DFT results

ordered Hf0.5Zr0.5O2 (space group P21, monoclinic), rhodium at the zirconium position, ordered alloy by r²SCAN → Bader charge of the Rh atom in charge state +3 1.92 e, Bader charge of the Rh atom in charge state +2 1.95 e, Bader charge of the Rh atom in charge state +1 1.82 e, Bader charge of the Rh atom in charge state 0 1.65 e, Bader charge of the Rh atom in charge state -1 1.38 e, Bader charge of the Rh atom in charge state -2 1.06 e